{"formula": "diffusion of the pair of substitutional As and a vacancy on Si sites along the coherent interface of C54 TiSi2(001) with O-terminated α-quartz SiO2(0001)", "case": "supercell of 1:1 surface unit cells, 0.1° in-plane rotation, -2.9% and -3.4% strain applied to SiO2, indexed with a < b < c", "xc": "PBEsol", "remark": "the same calculation in r2SCAN missed its lab check; an idealized interface", "defect segregation energy, E_seg, from the TiSi2 bulk to the boundary (negative for attraction) [eV]": -2.57}